hybrid DFT (HSE06) run on beta-Si3N4 (P63/m), Si on N's site next to Ti on Si's site, in its lowest form at each charge (remark: the spin is unsure; the supercell may bias an open shell's anisotropy; its two charges lie on unlike sites or axes; a charge isn't stable at this strain; not checked against measurements) finished: ε(+2/+1) − E_VBM at -2% biaxial (001) strain = 2.683 eV